Calculated properties

bare ZrN(100) surface, ordered monolayer of the phosphonic acid C18H39O3P (R-PO(OH)2 → RPO3H* + ½ H2, R = octadecyl), grafting density 3.18 molecules/nm², 1 per simulation cell; rev-vdW-DF2 (remark: this kind of calculation missed its lab check; such tilts were far too large); tilt of the tails from the surface normal 54 degrees
trimolybdenum silicide (space group #223), diffusion of interstitial Sb; DFT (r2SCAN); Bader charge of Sb (at the transition state) -0.59 e; magnetic moment of Sb (at the transition state) 0 μB; relaxation volume (at the transition state) 33.0 Å³; shortest Sb-Si distance (at the transition state) 2.41 Å; shortest Sb-Mo distance (at the transition state) 2.43 Å
the third transition state in the aqueous cleavage of the B-O bond of B(OH)2-OPO(OH)2 (a cluster model of borophosphosilicate glass) by H3PO4, 3 further explicit waters, etchant at 1 mol/L, associative path; at this point: B-O breaks and H transfer; ωB97M-V/SMD//B3LYP-D4; B-O Wiberg bond order (bond to the leaving group) 0.29; intrinsic atomic orbital charge on the central B 0.92 e; intrinsic atomic orbital charge on the leaving O -0.95 e
atomic iodine adsorbed on Si-terminated Mo5Si3(110); r2SCAN+rVV10//rev-vdW-DF2 (remark: the same calculation in rev-vdW-DF2 missed its lab check); adsorption energy (negative if bound) -3.14 eV; formation energy (against HI(g) and H2(g)) -2.05 eV
polar o-HfO2 co-doped with cation-site Gd (12.5%) and anion-site F (6.25%), zero external stress, one Hf28Gd4O60F4 SQS supercell, one domain, index 1 for the long axis and 3 for the polar axis, pointing along P relative to fluorite; r2SCAN+rVV10; clamped-ion piezoelectric constant e33 0.54 C/m²; internal-strain part of the piezoelectric constant e33 -1.78 C/m²; clamped-ion elastic constant C33 425 GPa
clean RuAl(110) surface with an adsorbed Re_5 cluster, most stable configuration found, no reaction with the surface; r2SCAN+rVV10 (remark: this method missed its lab check; the program warned about an electronic state; the slab's magnetism may be an artefact); binding energy per atom against isolated adatoms (positive if bound) 0.78 eV; energy to detach one atom as an isolated adatom 0.92 eV; energy per atom relative to the bulk metal 1.55 eV; binding energy per atom against free atoms (positive if bound) 6.41 eV; energy to split into adsorbed clusters of 3 and 2 atoms 1.79 eV
protonolysis reaction Pt(NH2)F5(g) + NH3(g) → Pt(NH2)2F4(g) + HF(g); r2SCAN-D4 on a saddle from the learned potential OrbMol-v2 (remark: not checked against measurements; DFT didn't confirm this saddle; strong spin-orbit coupling is left out); transition-state electronic energy relative to the separated reactants (singlet path) -13.9 kJ/mol
Al2O3 on (0001)-oriented Al0.25Ga0.75N, N atom (bonded to 2 Al at 1.87 to 1.89 Å and 2 Ga at 1.95 to 1.99 Å; 3.3 Å from the defect's centre; 4.1 Å into the Al0.25Ga0.75N from the interface at the Ga face (0001) of Al0.25Ga0.75N) at an N vacancy (charge -1; 4.0 Å into the Al0.25Ga0.75N from the interface at the Ga face (0001) of Al0.25Ga0.75N) in a stack; HSE06 ΔSCF (remark: atoms' shifts narrowly missed their lab check; one small model of the interface; the glass has partly ordered); core-level N 1s binding-energy shift (relative to the same atom without the defect) -0.78 eV
alpha-aluminium oxide (space group #167), Os at the Al position (Os(Al)), charge +3, spin 1, about C1 symmetry, nucleus: O with 1 Os at 1.90 Å and 3 Al at 1.91 to 2.10 Å, 1.9 Å from the atom with the most spin; DD-PBE0 on HSE06 geometries; isotropic ¹⁷O hyperfine coupling a -8.37 MHz; axial ¹⁷O hyperfine coupling b (A∥ = a + 2b) 8.36 MHz; quadrupole coupling eQVzz/h of ¹⁷O -3.94 MHz; net spin on the atom (in its Voronoi cell) 0.186 electrons
ferroelectric orthorhombic hafnium dioxide, La-Zr pair (La(Hf)–Zr(Hf)), charge 0, spin 1/2, about C1 symmetry, nucleus: O with 1 O at 2.08 Å, 2 Hf at 2.09 to 2.10 Å and 1 La at 2.32 Å, with the most spin; hybrid DFT (HSE06) (remark: a lower, rearranged state exists; the electron may be partly the host's own); net p spin on the atom (in its PAW sphere) 0.459 electrons
Si_Hf–V_O pair at the 180° domain wall lying in the (100) plane of the polar o-phase (Pca2₁) of Hf0.5Zr0.5O2, tetragonal pattern reversed, polar layers in register, cations ordered in planes alternating along c, charge 0, defect at (0, 0, 0) and (0.25, -0.25, 0.25) of the non-polar parent cell, 3-fold O site, one defect per 51 Å² of wall, wall moving with O crossing the cation plane; r2SCAN+rVV10 (remark: not checked against measurements); barrier for the same area of wall without the defect 0.112 eV
rutile-phase TiO2 containing 1 B and 1 Ta in place of Ti atoms per 16 formula units, stress-free P1 cell, most stable atomic arrangement found, axes from the ideal rutile unit cell (a ≤ b); DFT (LDA) (remark: the same calculation in PBEsol on the r2SCAN+rVV10 structure missed its lab check; the rutile cell can't hold a distortion that may lower it); optical permittivity along a 6.79; optical permittivity along b 6.85; optical permittivity along c 7.92
wurtzite gallium(III) nitride, B-Be pair (B(Ga)–Be(Ga)), ground-state structure at each charge state q; DD-r2SCAN (remark: the pair may not be bound; not checked against measurements); lowest principal value of the elastic dipole (positive if it expands the crystal) (charge -1, Fermi level at the valence band top) -27.2 eV; middle principal value of the elastic dipole (positive if it expands the crystal) (charge -1, Fermi level at the valence band top) -26.1 eV; highest principal value of the elastic dipole (positive if it expands the crystal) (charge -1, Fermi level at the valence band top) -21.7 eV
wurtzite AlN (space group P63mc), Au on Al's site, charge +2, spin 1, about C3v symmetry, nucleus: N with 4 Al at 1.87 to 1.90 Å, 2.91 Å from the atom with the most spin, mean of 6 alike; PBEsol on HSE06 geometries; isotropic ¹⁴N hyperfine coupling a 0.91 MHz; axial ¹⁴N hyperfine coupling b (A∥ = a + 2b) 1.23 MHz; quadrupole coupling eQVzz/h of ¹⁴N 0.15 MHz; net spin on the atom (in its Voronoi cell) 0.046 electrons
hydrogen interstitial defect in a-In-Hf-O, In/Hf = 5/1, E_F − E_CBM = 0, Δμ = 0 with respect to ½H2; DD-PBE0 (remark: a learned potential made the glass; the activation energy is too high, to judge by measurements on In-Ga-Zn oxides); standard deviation over samples of the lowest formation energy plus long-range migration barrier (charge +1) 0.06 eV
germanium (space group #227), He on an interstitial site at the Shockley partial with a 30° angle between Burgers vector and dislocation line, Burgers vector 1/6⟨112⟩, line along ⟨110⟩, glide plane (111), core structure: glide set, with its core atoms paired along the line, one defect per 16.1 Å of line; DFT (r2SCAN) (remark: this method missed its lab check in Si); binding energy to the dislocation (positive if they attract, Fermi level 0.09 eV above the valence band) 0.56 eV; binding energy to the dislocation (positive if they attract, Fermi level 0.23 eV above the valence band) 0.56 eV